At the at 0 K, r²SCAN+rVV10 level, NaAsSeS [Cc] shows a max. clamped EO coefficient r_ij of 21.83 pm/V, a largest n³r at constant strain of 550.0 pm/V and a maximum clamped electro-optic figure of merit n³r/ε (ε along the field) of 43.01 pm/V.
According to at 0 K, r²SCAN, Ba₃Al₃N₅ [P2₁3] has a max. clamped EO coefficient r_ij of 3.15 pm/V, a maximum clamped electro-optic figure of merit n³r of 42.0 pm/V and a highest ratio of constant-strain n³r to relative permittivity along the field of 2.43 pm/V.
At the at 0 K, r²SCAN+D4 level, AsBrF₂ [Pca2₁] shows a max. clamped EO coefficient r_ij of 10.99 pm/V, a largest n³r at constant strain of 64.2 pm/V and a maximum clamped electro-optic figure of merit n³r/ε (ε along the field) of 12.38 pm/V.
At the at 0 K, r²SCAN level, AgNbO₃ [R3c] shows a max. clamped EO coefficient r_ij of 34.78 pm/V, a maximum clamped electro-optic figure of merit n³r of 498.7 pm/V and a highest ratio of constant-strain n³r to relative permittivity along the field of 12.54 pm/V.
According to at 0 K, r²SCAN, YCu3Sc2S6 [P31m] has a max. clamped EO coefficient r_ij of 4.68 pm/V, a maximum clamped electro-optic figure of merit n³r of 121.6 pm/V and a highest ratio of constant-strain n³r to relative permittivity along the field of 10.48 pm/V.
According to at 0 K, PBEsol, Al₈Ti₃N₁₂ [P31m] has a max. clamped EO coefficient r_ij of 19.05 pm/V, a largest n³r at constant strain of 383.0 pm/V and a highest ratio of constant-strain n³r to relative permittivity along the field of 6.00 pm/V.
According to at 0 K, r²SCAN, CaMgSi₂As₄ [I4̄] has a max. clamped EO coefficient r_ij of 1.53 pm/V, a maximum clamped electro-optic figure of merit n³r of 45.0 pm/V and a highest ratio of constant-strain n³r to relative permittivity along the field of 2.83 pm/V.
At the at 0 K, r²SCAN level, NaSiAsTe [Pca2₁] shows a max. clamped EO coefficient r_ij of 3.20 pm/V, a maximum clamped electro-optic figure of merit n³r of 63.8 pm/V and a highest ratio of constant-strain n³r to relative permittivity along the field of 6.85 pm/V.
At the at 0 K, r²SCAN level, ZnTiN2 [P3m1] shows a max. clamped EO coefficient r_ij of 30.55 pm/V, a highest ratio of constant-strain n³r to relative permittivity along the field of 7.64 pm/V and a maximum clamped electro-optic figure of merit n³r of 994.2 pm/V.
According to at 0 K, r²SCAN, KVMoO₆ [Cc] has a max. clamped EO coefficient r_ij of 44.49 pm/V, a highest ratio of constant-strain n³r to relative permittivity along the field of 18.29 pm/V and a maximum clamped electro-optic figure of merit n³r of 421.1 pm/V.
According to at 0 K, the Pockels tensor, KTlSe [Pbcm] has a max. clamped EO coefficient r_ij of 0.00 pm/V, a maximum clamped electro-optic figure of merit n³r/ε (ε along the field) of 0.00 pm/V and a largest n³r at constant strain of 0.00 pm/V.